Simulation summary

- LiTiO2 (#123), (110) facet, 4.2 Å film: GGA-PBE DOS near EF (about ±0.2 eV) 0.356 states/eV per atom
- SeS3 (#229): r2SCAN+D4 average volume per atom 18.1 Å³ per atom
- NiGe, (010) film, about 10 Å thick: GGA-PBE length of lattice vector a 3.284 angstrom, unit-cell parameter b 4.861 angstrom, mean nearest-neighbor separation 2.382 angstrom, thickness d from the bottommost to the topmost atom 8.403 angstrom
- Ga2AlAs2Sb (#44), V_Ga× (next to 4 As), 30-atom cell: r²SCAN average outward displacement of the defect's nearest neighbors -0.128 angstrom, max. displacement of host atoms 0.143 angstrom
- HfTiGe2 (#38), (010) facet, 7.7 Å film: GGA-PBE mean nearest-neighbor separation 2.687 angstrom, film thickness measured between the outermost atomic centers 6.077 angstrom, min. internuclear distance 2.635 angstrom
- rocksalt titanium(III) nitride (#225), (001) facet, 10.5 Å film: vdW-DF-C09 (remark: doubtful: it includes the strain energy of another functional's geometry) specific surface energy 1.83 J/m²
- cuprite-type disilver oxide, (111) facet, 13.6 Å film: r²SCAN ionization potential (IP) 4.97 eV
- chalcopyrite silver thioaluminate, (110) facet, 6.0 Å film: GGA-PBEsol specific surface energy 0.52 J/m²